DFT results

r2SCAN predicts that Bi2GdO4At [P4/mmm] has a net magnetic moment μ of 0.00 μB per atom.